Computed values

InAlBi2 (I-42d, tetragonal), (001) slab, top layer a half layer of Bi, then InAl
functional: r2SCAN+rVV10
outer atoms move out from slab middle (Bi): 0.06 Å

YZnSn (P6_3/mmc, hexagonal), (10-10) slab, top layer 0.5 Y (out of 2 Y), then Zn (out of ZnSn), Sn (out of ZnSn), 1.5 Y (out of 2 Y) and ZnSn
functional: r2SCAN
outer atoms move out from slab middle (Y): -0.30 Å

LaMg4Pd (Pmma), (001) surface, ending in La over 2 Mg
functional: r2SCAN
outer atoms move out from slab middle (La): -0.11 Å

breyite (CaSiO3) (P-1), (001) surface, ending in 2 O over O
functional: r2SCAN
outer atoms move out from slab middle (O): -0.07 Å

MgTe (P42/mnm), (100) surface, ending in Mg over Te
functional: r2SCAN+rVV10
outer atoms move out from slab middle (Mg): -0.90 Å

BaTi8O16 (P-1, triclinic), (010) slab, top layer a half layer of Ba, then 2 O
functional: r2SCAN+U
outer atoms move out from slab middle (Ba): -0.48 Å

RuO2 (Pa-3), (111) surface, ending in 3 O over O
functional: r2SCAN
outer atoms move out from slab middle (O): -0.08 Å

YSc2InO (P4/mmm, tetragonal), (101) slab, top layer a half layer of ScInO, then YSc
functional: r2SCAN
outer atoms move out from slab middle (Sc): 0.03 Å
outer atoms move out from slab middle (In): -0.12 Å
outer atoms move out from slab middle (O): -0.35 Å